PBEsol predicts that the (001) scheelite-type HfGeO4 surface (5.3 Å thick film) has a computed electronic band gap of 3.16 eV.

SCAN predicts that monoclinic Al6P2As3Sb in Cm (remark: doubtful) has a conduction-band effective mass of 0.33 m_0.

PBE+D3 predicts that β-Ge3N4 (remark: doubtful: it includes the strain energy of another functional's geometry) has an enthalpy of formation of -0.07 eV/atom. When Ge3N4 (phase not stated) is measured, the formation enthalpy is -15.1 kcal/mol (298 K).

PET-MAD-S 1.6 (machine-learned potential) gives orthorhombic Na9SbP2 in Immm a G_VRH of 15.82 GPa, a modulus of elasticity (Hill average) of 39.25 GPa, a maximum phonon frequency at Γ (simulation cell) of 245.4 cm⁻¹, a Voigt-Reuss-Hill Poisson ratio ν_VRH of 0.240, a polycrystalline longitudinal elastic wave velocity vl of 4.380 km/s and a polycrystalline shear wave velocity of 2.560 km/s.

LDA predicts that the (11-20) rhombohedral KScO2 surface in R-3m (4.8 Å thick film) has a computed lowest direct band-gap energy E_dir of 2.311 eV.

PBE gives YScInN3 in I4mm a mean atomic volume of 13.2 Å^3/atom.

PBEsol gives rhombohedral In5P4As in R3m an a-axis length of 4.187 Å and a lattice constant c of 51.28 Å.

RPBE gives the (010) surface of HfTiSi2 in Pmc21 (10.2 Å film) (remark: doubtful: it includes the strain energy of another functional's geometry) a surface energy σ of 2.22 J/m^2.